| Crystal | Symmetry | System | Functional | Remark | Result |
|---|---|---|---|---|---|
| titanium aluminide | No. 123 | F bound to the Ti vacancy, F with 4 Ti neighbors, one Al vacates its site to form the antisite Al_Ti | DFT-r2SCAN | run without spin, though r2SCAN would give the crystal moments | shortest F-Ti distance 2.14 Å; distance of F from the nearest ideal Al site (a vacated one) 1.24 Å |
| dititanium nitride | No. 136 | F_i diffusion, highest-energy TS for 3D migration, F coordination: 4 Ti + 3 N | DFT-r2SCAN | - | shortest F-Ti distance 1.91 Å; shortest F-N distance 2.27 Å; distance of F from the nearest ideal Ti site 1.68 Å; length of F's hop 1.77 Å |